crystal & space group & functional & result \\
\hline
Mn$_{4}$Fe$_{10}$AlB$_{4}$ & P-4m2 & r²SCAN & crystallographic density D$_{x}$ 7.11 g/cm³; energy above the convex hull of competing phases 37 meV/atom; crystal binding energy relative to isolated atoms 4.83 eV/atom; electronic density of states at the Fermi level N(E$_{F}$) 0.48 per eV per atom \\
GaAsSb (Sb fraction 0.6875)/AlAs heterostructure, strained to In$_{0.25}$Al$_{0.75}$As (001) & - & HSE06+SOC & CBM of the second layer relative to the first layer -0.145 eV; VBM of the first layer relative to the second layer 1.25 eV; calculated band gap of the first layer 0.720 eV; calculated band gap of the second layer 1.82 eV \\
I41/amd WB(112) on I-4 Ni3P(100) & - & r2SCAN+rVV10 & interface separation energy 4.43 J m⁻²; shortest distance across the interface 1.98 angstrom; Φ(film) − Φ(substrate) -0.00542 eV \\
CsCl-type HoRh(110)/cubic BAs(110) interface & - & r2SCAN+rVV10 & shortest distance across the interface 2.28 angstrom; interfacial dipole energy -0.908 eV \\